First-principles data

When the (100) surface of YIr3 (space group C2/m) (12.9 Å film) is calculated with PBEsol, the E_surf is 2.24 J/m².
When the (100) surface of SrAl2Te4 (space group I422) (12.3 Å film) is calculated with PET-OMAD-S (machine-learned potential), the E_surf is 0.18 J/m².
When a (010)-oriented Y₃GaSe₂ surface (space group Immm, orthorhombic) (5.7 Å thick layer) is calculated with HSEsol (remark: doubtful: it includes the strain energy of another functional's geometry), the E_surf is 0.79 J/m².
When a (001)-oriented Ta₃Zn₂N surface (space group P4₁32, cubic) (6.9 Å thick layer) is calculated with PBEsol, the E_surf is 3.01 J/m².